Simulation summary

According to DFT-PBEsol, a single Ge adatom on the Hf(0001) surface has a distance to the nearest Hf atom (at the easiest hop's saddle) of 2.61 Å, a height above the clean surface's outermost atom (at the easiest hop's saddle) of 1.77 Å and a magnitude of its Hirshfeld spin moment (at the easiest hop's saddle) of 0.00 μB.